Calculated properties

We ran r2SCAN on CaBi2O4 (C2/m) and found that its net magnetic moment is 0.00 μB per atom.
When columbite MgNb2O6 is calculated with HSEsol, the net magnetic moment is 0.00 μB per atom.
When Sc4HfN5 (Immm) is calculated with LDA, the net magnetic moment is 0.00 μB per atom.
We ran r2SCAN on Th2CH2 (P-3m1) and found that its net magnetic moment is 0.00 μB per atom.
We ran r2SCAN on Y2Zn7Al (P4mm) and found that its net magnetic moment is 0.00 μB per atom.
When GeV2O6 (P-1) is calculated with r2SCAN+U (remark: the magnetic order is undecided), the net magnetic moment is 0.22 μB per atom.
We ran r2SCAN+rVV10 on α-Ga2O3 (R-3c) and found that its net magnetic moment is 0.00 μB per atom.
When HfNi15Ge4 (P4/mmm) is calculated with r2SCAN (remark: the magnetic order is undecided), the net magnetic moment is 0.02 μB per atom.
We ran r2SCAN on NiBe7Sn8As16 (I-4) and found that its net magnetic moment is 0.00 μB per atom.
When BiFe7(PO4)8 (P1) is calculated with r2SCAN+U (remark: the magnetic order is undecided), the net magnetic moment is 0.10 μB per atom.
We ran r2SCAN on Li5NiNb6O18 (P1) and found that its net magnetic moment is 0.03 μB per atom.
When La2MgMnO6 (P21/c) is calculated with r2SCAN+U, the net magnetic moment is 0.00 μB per atom.